We ran r²SCAN on S5Sc6Si in C2/m, No. 12 and found that its volume per atom is 18.2 A^3/atom.